Simulation summary

PBEsol+DMFT predicts that Li substituting for Zn in Sc2Rh4ZnSn in R-3m (1 in 4) has a largest screened d-shell local moment in the paramagnetic phase of 0.000 μ_B and a largest instantaneous d-shell moment m_inst of 1.147 μ_B.
PBEsol+DMFT predicts that 2H-niobium disulfide has a largest screened d-shell local moment in the paramagnetic phase of 0.232 μ_B and a largest instantaneous d-shell moment m_inst of 1.692 μ_B.
PBEsol+DMFT predicts that NbSn2 in I4/mcm has a largest screened d-shell local moment in the paramagnetic phase of 0.153 μ_B, a largest instantaneous d-shell moment m_inst of 1.748 μ_B and a quasiparticle mass enhancement of 1.101.
PBEsol+DMFT gives the V_Mn (q = 0) defect in orthorhombic MnAu5Zn2 in No. 55 (32-atom simulation cell) a largest screened d-shell local moment in the paramagnetic phase of 3.766 μ_B and a largest instantaneous d-shell moment m_inst of 3.863 μ_B.
PBEsol+DMFT predicts that Mg substituting for Ni in NiAl2O4 in Fd-3m (1 in 4) has a largest screened d-shell local moment in the paramagnetic phase of 1.934 μ_B and a largest instantaneous d-shell moment m_inst of 1.954 μ_B.
PBEsol+DMFT predicts that the (001) surface of Ru2CoAl2 in I4/mmm (14.0 Å film) has a largest screened d-shell local moment in the paramagnetic phase of 1.515 μ_B, a largest instantaneous d-shell moment m_inst of 1.886 μ_B and a quasiparticle mass enhancement of 2.948.
PBEsol+DMFT predicts that the Nb_Se defect (site 1 of 2) in γ-indium monoselenide (1-in-14 replacement) has a largest screened d-shell local moment in the paramagnetic phase of 1.291 μ_B and a largest instantaneous d-shell moment m_inst of 2.007 μ_B.
PBEsol+DMFT predicts that the Vac_Se (q = 0) defect (next to 2 Mo and 1 V) in orthorhombic WMo2VSe8 in No. 25 (24-atom simulation cell) has a largest screened d-shell local moment in the paramagnetic phase of 0.773 μ_B and a largest instantaneous d-shell moment m_inst of 1.999 μ_B.